First-principles data

[N12] Al4Ga3As6Sb [Imm2], neutral aluminum self-interstitial (Al_{i}), 28-atom cell, from the pure elements: E_form = 2.51 eV
[DFT-r2SCAN] Ag6AuPd [P-6m2], neutral gold-on-silver antisite (AuAg) (site 1 of 2), 24-atom cell: average outward movement of the atoms coordinating the defect site = 0.002 angstrom, greatest distance moved by any host atom = 0.007 angstrom
[PBEsol+DMFT] Mn6BGe2 [P31m]: long-time d-shell moment in the paramagnet (maximum over sites) = 2.874 μB, largest instantaneous d-shell moment m_inst = 3.197 μB
[DFT-HSE06] Ga4CuCo5 [P4/mmm]: total magnetic moment per atom = 0.61 μB per atom